Calculated properties

Q: What does r²SCAN give for strontium platinum arsenide (SrPt$_4$As$_6$) (#15)?
A: The average QTAIM charge of Sr is 1.48 e, the average QTAIM charge of Pt is -0.52 e and the average QTAIM charge of As is 0.10 e.

Task: estimate the r2SCAN shifted to the HSE06 gap result for CaMg$_3$GeN$_4$ (#88).
Answer: threshold energy for direct absorption of 1 per micrometer 3.51 eV, calculated offset of the absorption onset above the band gap 0.11 eV, threshold energy for direct absorption of 10 per micrometer 4.34 eV, direct absorption coefficient at 589 nm 0.00 per μm and ideal PCE at 0.5 μm absorber thickness (direct transitions only) 1.1 %